Compound, Space group, Theory, Result
cubic Bi₄ThAc₃, No. 221, r2SCAN, Allen-Dynes logarithmic average frequency ω_ln calculated with the r2SCAN functional 8.9 meV; electron–phonon coupling constant times mean square phonon energy 18 meV²
hexagonal Os₃WSc₂, No. 194, r2SCAN, Allen-Dynes logarithmic average frequency ω_ln calculated with the r2SCAN functional 11.6 meV; r2SCAN London penetration depth λ_L in the clean limit 68 nm; coherence length ξ of the defect-free superconductor calculated with the r2SCAN functional 35 nm; superconducting gap variation over the Fermi surface (r2SCAN) 57 %; λ_ep⟨(ħω)²⟩ with the r²SCAN functional 190 meV²
TiNb2C3, P-3m1, r2SCAN, Allen-Dynes logarithmic average frequency ω_ln calculated with the r2SCAN functional 29.3 meV; r2SCAN London penetration depth λ_L in the clean limit 47 nm; coherence length ξ of the defect-free superconductor calculated with the r2SCAN functional 58 nm; superconducting gap variation over the Fermi surface (r2SCAN) 38 %; λ_ep⟨(ħω)²⟩ with the r²SCAN functional 1245 meV²; thermodynamic critical field H_c at 0 K 92 mT
CaIrGa4, Pmma, r2SCAN, Allen-Dynes logarithmic average frequency ω_ln calculated with the r2SCAN functional 11.4 meV; r2SCAN London penetration depth λ_L in the clean limit 61 nm; coherence length ξ of the defect-free superconductor calculated with the r2SCAN functional 4730 nm; λ_ep⟨(ħω)²⟩ with the r²SCAN functional 83 meV²
rhombohedral Mg₃B₄O, No. 166, r2SCAN, Allen-Dynes logarithmic average frequency ω_ln calculated with the r2SCAN functional 59.1 meV; r2SCAN London penetration depth λ_L in the clean limit 54 nm; coherence length ξ of the defect-free superconductor calculated with the r2SCAN functional 38 nm; superconducting gap variation over the Fermi surface (r2SCAN) 162 %; λ_ep⟨(ħω)²⟩ with the r²SCAN functional 2835 meV²
HfNb6Mo5, P3m1, r2SCAN, Allen-Dynes logarithmic average frequency ω_ln calculated with the r2SCAN functional 14.9 meV; r2SCAN London penetration depth λ_L in the clean limit 41 nm; coherence length ξ of the defect-free superconductor calculated with the r2SCAN functional 110 nm; superconducting gap variation over the Fermi surface (r2SCAN) 37 %; λ_ep⟨(ħω)²⟩ with the r²SCAN functional 248 meV²
hexagonal MoVTiB₆, No. 183, r2SCAN, Allen-Dynes logarithmic average frequency ω_ln calculated with the r2SCAN functional 34.8 meV; r2SCAN London penetration depth λ_L in the clean limit 46 nm; coherence length ξ of the defect-free superconductor calculated with the r2SCAN functional 166 nm; superconducting gap variation over the Fermi surface (r2SCAN) 81 %; λ_ep⟨(ħω)²⟩ with the r²SCAN functional 1169 meV²
rhombohedral NbTiC₂, No. 166, r2SCAN, Allen-Dynes logarithmic average frequency ω_ln calculated with the r2SCAN functional 36.4 meV; r2SCAN London penetration depth λ_L in the clean limit 42 nm; coherence length ξ of the defect-free superconductor calculated with the r2SCAN functional 120 nm; superconducting gap variation over the Fermi surface (r2SCAN) 37 %; λ_ep⟨(ħω)²⟩ with the r²SCAN functional 1313 meV²; depairing critical current density in the clean limit 48 MA/cm²
cubic GaV₆As, No. 210, r2SCAN, Allen-Dynes logarithmic average frequency ω_ln calculated with the r2SCAN functional 20.8 meV; r2SCAN London penetration depth λ_L in the clean limit 116 nm; coherence length ξ of the defect-free superconductor calculated with the r2SCAN functional 4 nm; superconducting gap variation over the Fermi surface (r2SCAN) 22 %; λ_ep⟨(ħω)²⟩ with the r²SCAN functional 664 meV²; thermodynamic critical field H_c at 0 K 483 mT
tetragonal Al₆ZrY, No. 123, r2SCAN, Allen-Dynes logarithmic average frequency ω_ln calculated with the r2SCAN functional 24.2 meV; λ_ep⟨(ħω)²⟩ with the r²SCAN functional 226 meV²
cubic BiCa₃SrTe₃, No. 221, r2SCAN, Allen-Dynes logarithmic average frequency ω_ln calculated with the r2SCAN functional 7.4 meV; λ_ep⟨(ħω)²⟩ with the r²SCAN functional 48 meV²
Ta2B2C, R-3m, r2SCAN, Allen-Dynes logarithmic average frequency ω_ln calculated with the r2SCAN functional 25.4 meV; r2SCAN London penetration depth λ_L in the clean limit 39 nm; coherence length ξ of the defect-free superconductor calculated with the r2SCAN functional 99 nm; superconducting gap variation over the Fermi surface (r2SCAN) 35 %; λ_ep⟨(ħω)²⟩ with the r²SCAN functional 1284 meV²; thermodynamic critical field H_c at 0 K 65 mT
hexagonal In₃IrRh₂Zr₃, No. 174, r2SCAN, Allen-Dynes logarithmic average frequency ω_ln calculated with the r2SCAN functional 9.3 meV; r2SCAN London penetration depth λ_L in the clean limit 115 nm; coherence length ξ of the defect-free superconductor calculated with the r2SCAN functional 67 nm; superconducting gap variation over the Fermi surface (r2SCAN) 63 %; λ_ep⟨(ħω)²⟩ with the r²SCAN functional 125 meV²
hexagonal NbMg₂B₆, No. 191, r2SCAN, Allen-Dynes logarithmic average frequency ω_ln calculated with the r2SCAN functional 49.4 meV; r2SCAN London penetration depth λ_L in the clean limit 45 nm; coherence length ξ of the defect-free superconductor calculated with the r2SCAN functional 296 nm; superconducting gap variation over the Fermi surface (r2SCAN) 459 %; λ_ep⟨(ħω)²⟩ with the r²SCAN functional 1702 meV²
rhombohedral Ti₃B₂N₂, No. 166, r2SCAN, Allen-Dynes logarithmic average frequency ω_ln calculated with the r2SCAN functional 34.7 meV; r2SCAN London penetration depth λ_L in the clean limit 53 nm; coherence length ξ of the defect-free superconductor calculated with the r2SCAN functional 196 nm; superconducting gap variation over the Fermi surface (r2SCAN) 63 %; λ_ep⟨(ħω)²⟩ with the r²SCAN functional 924 meV²